DFT results

With RPBE//rev-vdW-DF2, we obtain for NH3* + F* → NH2* + HF* on Pt(111) (remark: not checked against measurements) a reaction energy E_rxn, non-interacting separate adsorbates of 0.01 eV.
With HSE06-D3(BJ)//r2SCAN+rVV10, we obtain for the etch step (*As)2(*AsCl)InCl → the surface without it + InCl(g) (InCl leaving; once the site has reacted with 1 Cl2) on bare InAs(110) (1.57 nm² cell) (remark: not checked against measurements; it's only for a move to another site; other bonds change too) an E_rxn to the adsorbed product state of 1.64 eV.
With ωB97M-V//r2SCAN+rVV10, we obtain for the etch step *Ga + *NH2 + HI(g) → *Ga-I + NH3(g) (HI turning NH2 into NH3) on GaN(0001) surface with 3/4 ML NH2 and 1/4 ML NH3 atop the surface Ga atoms (1.05 nm² cell) (remark: not checked against measurements; the polar slab has an unscreened field) a ΔE_rxn (separated reactants → separated products, most favourable site found) of -0.97 eV and a ΔE from separated reactants to adsorbed products, prior to desorption of -0.77 eV.
Calculations on the etch step (*Si)(*SiH)2Si• + HF(g) → (*Si)(*SiH)2SiF + H(g) (the dangling bond taking F from HF) on H-covered Si(110) with one adatom bound to each topmost Si (1.25 nm² cell) with rev-vdW-DF2//r2SCAN+rVV10 (remark: not checked against measurements) yield an E(separated products) − E(separated reactants) of 0.29 eV.
With optB88-vdW//rev-vdW-DF2, we obtain for H2* + F* → HF* + H* on an Si-terminated Mo5Si3(110) slab (remark: not checked against measurements) a reaction energy E_rxn, non-interacting separate adsorbates of 0.55 eV.
With RPBE//rev-vdW-DF2, we obtain for the reaction Hf(NH3)CpCl3* → HfCpCl3* + NH3* on Hf/N-terminated HfN(100) (remark: this method puts whole depositions too far uphill; an adsorbate's ring lies on the surface, and has nearly left its metal) a reaction energy E_rxn, non-interacting separate adsorbates of -0.22 eV.
With r2SCAN+rVV10//rev-vdW-DF2, we obtain for the reaction Ir(MeCp)(chd)* → Ir(MeCp)* + chd* on Ir(100) (chd: 1,3-cyclohexadiene) (remark: this method puts whole depositions too far uphill; an adsorbate's ring lies on the surface, and has nearly left its metal) a reaction energy E_rxn, non-interacting separate adsorbates of -1.29 eV.
With rev-vdW-DF2//r2SCAN+rVV10, we obtain for the etch step (*N)(*O)2Si(NH2) + H2O(g) → (*N)(*O)2Si(OH) + NH3(g) (H2O replacing NH2) on NH2/OH/NH-terminated a-Si2N2O (1.7, 3.4 and 3.4 groups/nm², respectively) (at the Si that starts bonded to O at 1.63, O at 1.64, N at 1.71 and N at 1.72 Å, whose 1.71 Å bond breaks, 1.18 nm² cell) (remark: not checked against measurements; its edge-sharing tetrahedra may be unusually reactive; one patch of a glass that a learned potential made; one site of one small amorphous model; the surface is metastable, as it has a lower form) an E(separated products) − E(separated reactants) of -0.34 eV, a reaction energy before product desorption (relative to isolated reactants) of -0.87 eV and a desorption energy E_des of the volatile product of 0.54 eV.